Simulation summary

bixbyite Y2O3, nearest-neighbor V(O)–V(O) pair, charge -1, spin 1/2, about C2 symmetry, nucleus: Y with 5 O at 2.28 to 2.31 Å, 3.96 Å from the atom with the most spin, mean of 2 alike by r2SCAN on HSE06 geometries → local spin population from Voronoi analysis 0.104 electrons
monoclinic HfO2 (No. 14), nearest-neighbor N(O)–V(O) pair, charge 0, spin 1/2, on the O site with 4 Hf at a mean 2.20 Å and the O site with 3 Hf at a mean 2.08 Å, about C1 symmetry, nucleus: O with 3 Hf at 2.05 to 2.12 Å, 3.62 Å from the atom with the most spin by HSE06 → N_p↑ − N_p↓ in the atom's PAW sphere 0.013 electrons
the reaction CH2NH* → CH2N* + H* on W(110) by optB88-vdW//rev-vdW-DF2 (remark: not checked against measurements) → ΔE of reaction with adsorbates at infinite separation -0.65 eV
amorphous In-Ga oxide (In:Ga = 1:2), O atom (bonded to 3 Ga; to 2 In and 2 Ga without the defect; 2.80 Å from the defect) at interstitial H (charge -1; as a hydroxyl; nearest metals Ga at 2.5 Å, In at 2.6 Å, Ga at 2.7 Å, In at 2.7 Å and In at 3.5 Å) by HSE06 on r2SCAN geometries (remark: such values missed their lab check; a learned potential made the glass; metals trap two of the electrons, and in HSE06 such forms are almost never as stable as charge +1; includes a lasting rearrangement of the glass) → ¹⁷O NMR quadrupolar coupling parameter C_Q 5.09 MHz
amorphous InGaZnO4 with a low mass density of 4.75 g cm⁻³, O atom (neighbours Ga at 1.84 Å (which has 4 O), In at 2.08 Å (5 O), In at 2.13 Å (5 O)), no defects, quench #4, broadening = 1 eV, energy calibrated to expt. ZnO peak by LAK with a full core hole on r2SCAN geometries (remark: such values missed their lab check; a learned potential made the glass) → O K-edge absorption onset at a cross section of 0.25 Mb 531.29 eV, intensity-weighted mean energy of the O K-edge absorption (528–548 eV) 538.57 eV, X-ray absorption peak energy E_p (O K edge, 1st of 3 peaks) 533.8 eV, position of the 2nd of 3 oxygen K-edge absorption peaks 537.2 eV, photon energy at the 3rd of 3 O K-edge absorption maxima 545.9 eV
cyclopentadienyl on IrAl(110) with mixed Al–Ir termination, in-plane cell area 1.79 nm² by rev-vdW-DF2 → Φ(θ = 0.6 nm⁻²) 4.76 eV, layer-averaged Bader charge of the adsorbates at a surface density of 0.6 nm⁻² -0.37 e, Φ(θ = 1.1 nm⁻²) 4.42 eV, layer-averaged Bader charge of the adsorbates at a surface density of 1.1 nm⁻² -0.59 e, Φ(θ = 1.7 nm⁻²) 4.20 eV, layer-averaged Bader charge of the adsorbates at a surface density of 1.7 nm⁻² -0.56 e
clean Ru(0001) surface, reaction C7H5O* + H2O → benzaldehyde + OH* at a full inhibitor layer of benzaldehyde (bound by benzaldehyde → C7H5O* + ½ H2; 2.5 per nm²), A = 1.57 nm² per cell by RPBE//r2SCAN+rVV10 (remark: r2SCAN+rVV10 missed its lab check on layers' densities and losses) → apparent activation energy relative to the separated reactants 1.41 eV, reaction energy before product desorption, relative to the separated reactants -0.14 eV, energy of the separated products relative to the separated reactants 0.28 eV, gaseous product desorption energy 0.42 eV
CH3NH* dissociation to CH2NH* + H* on Si-terminated RhSi(011), a MnP-type structure indexed with b < a < c by harmonic transition-state theory on rev-vdW-DF2 (remark: this method missed its lab check on barriers) → base-10 logarithm of the forward reaction rate constant in s⁻¹ at 200 °C 3.7, base-10 logarithm of the forward reaction rate constant in s⁻¹ at 300 °C 5.1, base-10 logarithm of the forward reaction rate constant in s⁻¹ at 400 °C 6.1, lg(k_rev/s⁻¹) at 300 °C, site-normalised, unit coverages 11.6
Rh (No. 225), free-standing (110) slab, 0.67 nm thick,, 5 atomic layers thick, top surface covered by an ordered fluorine overlayer at 9.8 atoms nm⁻², T = 300 K, current ∥ [001] by RPBE on rescaled r2SCAN geometries (remark: not checked against measurements; functionals differ widely on its moments) → width-normalized ballistic conductance 8.47 G₀/nm, Sharvin conductance per unit area 0.964 ×10¹⁵ S/m², ballistic conductance per area normalized to the bulk value 0.414, conductivity ratio σ/σ_bulk assuming equal, constant relaxation times 0.166, fraction of the adsorbate-free film's ballistic conductance along the same lattice direction 0.621
CH3CH2OH* → CH3CHOH* + H* on Mo(110) precovered with 5.3 Br/nm², in-plane cell area 1.12 nm² by harmonic transition-state theory on r2SCAN+rVV10//rev-vdW-DF2 (remark: the same calculation in rev-vdW-DF2 missed its lab check on clean surfaces' barriers; the layer rearranges into a higher form than its reference, and a lower one may exist; the barrier may be too high, as the path starts above the reactants' lowest state) → base-10 logarithm of the forward reaction rate constant in s⁻¹ at 200 °C 2.9, base-10 logarithm of the forward reaction rate constant in s⁻¹ at 300 °C 4.4, base-10 logarithm of the forward reaction rate constant in s⁻¹ at 400 °C 5.5, lg(k_rev/s⁻¹) at 300 °C, site-normalised, unit coverages 5.0
alpha-quartz SiO2, diffusion of interstitial Ga, path: the lowest for long-range travel along one line, charge +3 by PBEsol (remark: a rival form or path lies close; not checked against measurements) → lowest eigenvalue of the saddle-point elastic dipole tensor relative to the orientation-averaged ground state (positive for lattice expansion) -3.9 eV, intermediate principal value of the saddle-point elastic dipole tensor relative to the orientation-averaged ground state (positive = expansive) -2.0 eV, largest principal value of the saddle-point elastic dipole tensor relative to the orientationally averaged ground-state dipole tensor (positive for lattice expansion) 2.6 eV
free pair of neutral copper and gallium atoms, lowest electronic state found, relative to the separated-atom limit by scalar-relativistic CCSD(T) (remark: not checked against measurements; less sure, as one determinant describes the pair poorly) → potential energy of interaction with the atoms 0.7 Å apart 453.1 eV, potential energy of interaction with the atoms 0.9 Å apart 163.3 eV, potential energy of interaction with the atoms 1 Å apart 97.87 eV
amorphous MoO3 with 4.1 OH per nm² (a model of molybdenum's native oxide), reaction O-H* + MoCl5 → O-MoCl4* + HCl at a full inhibitor layer of 3-hexyne (bound by hexyne + H* → C6H11*; 2.7 per nm²), less one molecule per cell,, 1.46 nm² cell, gas at 10 Pa by transition-state theory on r2SCAN+rVV10 (remark: not checked against measurements; from a constrained structure, not a true saddle; one patch of a glass that a learned potential made; the constraint may raise the top; the products lie above the transition state; with estimated vibrations) → lg(r_net / s⁻¹) per site, competing pathways excluded, T = 250 °C 3.2, lg(r_net / s⁻¹) per site, competing pathways excluded, T = 400 °C 2.4, lg(r_net / s⁻¹) per site, competing pathways excluded, T = 550 °C 1.9
an O vacancy with added 2 H near the interface of amorphous Al2O3 on amorphous InGaZn4O7, 6.4 Å into the amorphous InGaZn4O7 from interface 1 by r2SCAN (remark: one site in one model; the passivant doesn't stay bonded at the defect; this method missed its lab check) → equilibrium O-H bond length, charge state +4 0.994 Å, harmonic O-H stretching-mode wavenumber (q = +4) 3159 cm-1, anharmonic O–H stretching frequency, charge state +4 2795 cm-1, harmonic ν̃(O–D) for defect charge +4 2299 cm-1, anharmonic O-D stretching frequency, charge state +4 2111 cm-1
CH3C(O)CC(CH2)O(a) → CH3C(O)CC(CH)O(a) + H(a) on the Ir(211) facet by rev-vdW-DF2 (remark: this method missed its lab check) → intrinsic activation energy of the surface step, from the adsorbed reactant 0.63 eV
Al3Zr (No. 139), randomly distributed Zr vacancies, D0₂₃-type, 2.9 in every 100 lattice sites, corresponding to 12% of the zirconium sites, no phonons, directionally averaged by PBEsol + Kubo-Greenwood (remark: not checked against measurements) → residual electrical resistivity 101 uOhm cm, concentration-normalised residual resistivity of the defects 35 μΩ cm per % of sites
the gas-phase reaction Hf(NMe2)3(OEt) → Hf(NMe2)3 + OEt by PBE0-D3(BJ) → d(Hf-O) to the leaving ligand in the reactant 1.931 Å, Wiberg-Mayer bond order to the leaving group (total) 0.96, compliance-based force constant of the bond that breaks 353 N/m, net Bader charge on the leaving group in the reactant -0.68 e, unrelaxed electronic dissociation energy 517 kJ/mol
C15 TaBe2, r2SCAN-relaxed structure by r2SCAN → Sharvin conductance per unit area through the (001) plane 0.442 ×10¹⁵ S/m², Sharvin conductance per unit area through the (110) plane 0.459 ×10¹⁵ S/m², Sharvin conductance per unit area through the (111) plane 0.474 ×10¹⁵ S/m²
an isolated pair of neutral B and Ge atoms, lowest electronic state found, classical scattering by the repulsive part of the potential, by centre-of-mass energy by scalar-relativistic MP2 (remark: not checked against measurements) → σ_MT(E = 100 eV) 2.06 Å², σ_MT(E = 300 eV) 1.10 Å², σ_MT(E = 1000 eV) 0.502 Å², σ_MT(E = 3000 eV) 0.199 Å²
gas-phase reaction GaH2(OiPr) → GaH2(OH) + propene by ωB97M(2)//PBE0-D3(BJ) (remark: not checked against measurements) → ΔH_rxn at 298 K 61.2 kJ/mol
SiMeCl3 adsorbed on bare NiAl(110), associative (non-dissociative) adsorption at 1.08 nm⁻² by r2SCAN+rVV10 (remark: at best metastable, as a reacted form is lower in r2SCAN+rVV10) → shortest nonbonded Cl···Al distance between adsorbate Cl and surface Al 3.52 Å, largest adsorption-induced change in Si-Cl bond length 0.008 Å, largest adsorption-induced change in Si-C bond length -0.005 Å, largest adsorption-induced change in C-H bond length 0.003 Å
β-Si3N4, nearest-neighbor P(Si)–Ti(Si) pair, charge 0, C1 symmetry, local vibrational mode: the only one, mainly a stretch of N-P by r2SCAN (remark: may lie within the host's longitudinal optical band) → harmonic vibrational frequency 1162 cm-1, mode wavenumber in the harmonic approximation (one N 1.58 Å from the defect's P labelled as ¹⁵N rather than ¹⁴N) 1136 cm-1
Rh2Si (No. 62), anti-site disordering, S_LRO = 0.74, versus 1 for the ordered crystal and 0 for random site occupancy by r2SCAN on PBEsol geometries (remark: the perfect host distorts too) → approx. Si share of PDOS(E_F) 2 %, approx. Rh share of PDOS(E_F) 98 %
loss of Cl⁻ from HfFCl3 on gas-phase electron attachment to leave neutral HfFCl2 by ωB97M-V//ωB97X-D3(BJ) (remark: not checked against measurements) → thermochemical onset at 0 K 1.67 eV